compound  space group  system  method  remark  isotropic ⁷³Ge hyperfine coupling a [MHz]  axial ⁷³Ge hyperfine coupling b (A∥ = a + 2b) [MHz]
diamond-cubic Ge  Fd-3m  Cr on Ge's site, at the measured lattice, charge -1, spin 3/2, about C3v symmetry, nucleus: Ge with 3 Ge at 2.43 Å and 1 Cr at 2.45 Å, 2.45 Å from the atom with the most spin  r²SCAN on HSE06 geometries  may be spin-contaminated; sensitive to the k-mesh; the isotropic part lacks core polarization  11.7  0.65
rutile GeO₂  -  N–As complex (N_O–As_Ge), charge +1, spin 1/2, about Cs symmetry, nucleus: Ge with 5 O at 1.86 to 1.88 Å and 1 N at 1.97 Å, 1.97 Å from the atom with the most spin  HSE06 hybrid DFT  the isotropic part lacks core polarization  11.5  0.40